Calculated properties

- amorphous Ga-Zn-O with Ga:Zn = 1:1, Zn atom (bonded to 5 O; to 4 O without the defect; 3.87 Å from the defect) at an O vacancy holding two H (charge 0; as two H on metals; the missing O was bonded to 2 Ga and 1 Zn; nearest metals Ga at 1.8 Å, Zn at 2.0 Å, Zn at 3.0 Å, Zn at 3.1 Å and Ga at 3.2 Å): LAK on r2SCAN geometries (remark: such values missed their lab check; a learned potential made the glass; includes a lasting rearrangement of the glass) ⁶⁷Zn C_Q 29.5 MHz
- amorphous Ga-Zn oxide (Ga:Zn = 1:2), Zn atom (bonded to 4 O at 1.94 to 2.13 Å), defect-free, quenched sample 7: r2SCAN with semicore states (remark: such values missed their lab check; a learned potential made the glass) ⁶⁷Zn C_Q 33.9 MHz